Simulation summary

Compound & Space group & Case & Theory & Remark & Isotropic ²⁹Si hyperfine coupling a [MHz] & Axial ²⁹Si hyperfine coupling b (A∥ = a + 2b) [MHz] \\
\hline
diamond cubic Si & Fd-3m & As on Si's site next to a vacancy of Si, charge 0, spin 1/2, about Cs symmetry, nucleus: Si with 4 Si at 2.36 Å, 3.82 Å from the atom with the most spin & r2SCAN on HSE06 geometries & the isotropic part lacks core polarization & -29.3 & -4.88 \\